indium bismuthide in #58 by r2SCAN+rVV10 → bulk modulus K 31 GPa